Computed values

an isolated pair of neutral Li and C atoms, lowest electronic state found, relative to the separate atoms
functional: scalar-relativistic ωB97M-V
remark: not checked against measurements
interaction energy (0.6 Å apart): 35.98 eV
interaction energy (0.7 Å apart): 23.07 eV
interaction energy (0.8 Å apart): 15.58 eV
interaction energy (0.9 Å apart): 10.63 eV
interaction energy (1 Å apart): 7.052 eV
interaction energy (1.1 Å apart): 4.427 eV